Computed values

We ran r2SCAN+rVV10 on the etch step (*N)2(*NH)Si(NH2) + HF(g) + MeOH(g) → (*N)2(*NH)SiF + CH3OH(g) + NH3(g) (HF replacing NH2, with MeOH as the proton's relay) on β-Si3N4(0001) with 6.0 NH2 and 6.0 NH per nm² (1.50 nm² cell) and found that its bond distance of the new Si–F bond in the final state is 1.61 Å. We ran r2SCAN+rVV10 on the etch step (*Si)2(*SiCl)Si• + FNO(g) → (*Si)2(*SiCl)SiF + NO(g) (the dangling bond taking F from FNO) on Si(100)-(2×1):Cl with one Cl per dimer atom (1.18 nm² cell) and found that its bond length d_Si–F in the product for the bond formed in the reaction is 1.60 Å.